Simulation summary

compound; symmetry; case; functional; remark; result
molybdenum silicide Mo₃Si; No. 223; Ca dopant on a Mo site (CaMo); RPBE on r2SCAN geometries; not checked against measurements; solution energy (against bulk Ca and bulk Mo) 2.93 eV
gaseous VH(OEt)3⁺; -; triplet, rearranged, cation of: triethoxohydridovanadium; ωB97X-D3(BJ); -; "Hirshfeld charge on the V atom 0.58 e; Hirshfeld spin population on the V atom 1.96"
IrAl; Pm-3m; Ag migration by the vacancy mechanism, on Ir's site, paired with a vacancy of Ir; r²SCAN; "this method missed its lab check; the ideal crystal is unstable in this method; an upper bound"; activation energy of diffusion at a fixed vacancy concentration 4.91 eV
wurtzite GaN; P63mc; Be on Ga's site next to P on N's site, charge 0, Cs symmetry, atom: the defect's Be, with 3 N and 1 P as neighbours; r²SCAN; -; "single-atom (Einstein) wavenumber (stiffest axis, with all other atoms held) 594 cm-1; single-atom (Einstein) wavenumber (middle axis, with all other atoms held) 583 cm-1; single-atom (Einstein) wavenumber (softest axis, with all other atoms held) 547 cm-1"